According to r2SCAN, the CrWTa₅C₅ (0 1 0) surface in Cm has a work function of 4.01 eV. At the r2SCAN level, the Ta₂MnCu₃Rb₆Se₄S₈ (0 1 0) surface in Fddd shows a work function of 4.00 eV. At the PBEsol level, the PdY₂ (2 1 0) surface in Pnma shows a work function of 3.40 eV. At the r2SCAN level, the CoFeSc (1 1 0) surface in Imma shows a work function of 3.60 eV.